B-doped Σ7 (213̄0)[0001] symmetric tilt grain boundary of hcp Ru, substitutional at a Ru site 1.6 Å from the GB plane, one solute per 0.61 nm²; r2SCAN meta-GGA (remark: this method missed its lab check); segregation energy relative to an interstitial site in bulk Ru (negative = favorable segregation) -0.62 eV